{"formula": "Nb4TiC3", "sg": "P63/mmc", "case": "at 16 GPa", "xc": "WC", "theoretical band-gap energy [eV]": 0.00}
{"formula": "Ag2ZnSiO4", "sg": "No. 7", "case": "-0.8% isotropic strain within the (001) plane", "xc": "r²SCAN", "elastic strain energy [meV atom⁻¹]": 0.641, "average in-plane stress (tensile positive) [GPa]": -0.860}
{"formula": "Ga7N3As4", "sg": "R3m", "xc": "MACE-MPA-0 (machine-learned potential)", "volume [Å3/atom]": 18.2}
{"formula": "CuSnSb2 (copper tin antimonide)", "sg": "No. 122", "case": "(001) in-plane biaxial strain of +1.5%, no out-of-plane cell relaxation", "xc": "PBEsol", "theoretical band-gap energy [eV]": 0.00}
{"formula": "BeNa2F4", "sg": "I-42m", "xc": "PBEsol", "mh* (harmonic average over directions) [m_e]": 4.682}
{"formula": "Ta-Rh-Ni compound TaRhNi4", "sg": "No. 216", "case": "-2% isotropic strain within the (111) plane", "xc": "r²SCAN", "length of lattice vector a [Å]": 6.537, "volumetric mass density [g/cm3]": 12.34, "mean distance to the closest neighbouring atom [Å]": 2.416, "minimum first-shell distance around Ta [Å]": 2.679, "first-shell Ta bond distance (max.) [Å]": 2.918, "relative change in the (111) interplanar spacing [%]": 1.696}
{"formula": "Pd2Ge (palladium germanide)", "sg": "No. 194", "xc": "PBEsol", "volume [Å3/atom]": 14.6}
{"formula": "Fe-Ni compound Fe13Ni", "sg": "No. 38", "case": "-1.5% isotropic strain within the (100) plane", "xc": "PET-OMat-S (machine-learned potential)", "volume [Å3/atom]": 10.1}